Computed values

Crystal & Symmetry & Case & Functional & Computed bandgap [eV] & expt. \\
\hline
Th$_{3}$MnAl$_{3}$Ge$_{2}$ & P$\bar{6}$2m, hexagonal & - & PBE & 0.00 & - \\
LuMgV$_{2}$O$_{6}$ & P1, triclinic & - & HSE06 & 2.01 & - \\
PbCl2-type BaBrCl & Pnma & - & r2SCAN0 & 6.66 & - \\
Na$_{4}$SiO$_{4}$ & Fddd, orthorhombic & - & HSE06 & 4.66 & - \\
LaThPN$_{4}$ & P2$_{1}$/m, monoclinic & - & r2SCAN+rVV10 & 2.60 & - \\
MgC2O4 & P21/c & - & DD-r2SCANH & 7.54 & - \\
MnRuO3 & R-3 & - & HSE06 & 1.15 & - \\
cubic CsK$_{2}$Sb & - & start: r²SCAN & GW (G0W0@r2SCAN) & 2.23 & band gap 1.0 eV (cubic, p-type photocathode) \\
PbMnTeO6 & P312 & - & PBE & 1.44 & - \\
SnICl & Pnma, orthorhombic & - & HSE06 & 3.15 & - \\
ScCrF5 & C2/c & - & r2SCAN+U+rVV10 & 2.74 & - \\
KBF$_{2}$(OH)$_{2}$ & Fdd2, orthorhombic & - & an optimally tuned hybrid & 10.64 & - \\